DFT results

| Compound | Symmetry | System | Method | Electronic DOS in a window of about ±0.4 eV centered on the Fermi energy [states/eV per atom] | Spin polarization ratio near the Fermi energy [%] | Total magnetic moment per cell [Bohr magnetons] | Highest spin magnetic moment among all atomic sites [Bohr magnetons] |
|---|---|---|---|---|---|---|---|
| dizirconium silicide (Zr2Si) | I4/mcm | Co_{Zr} center, 1 of 16 replaced | HISS | 0.426 | 3.61 | 3.115 | 2.151 |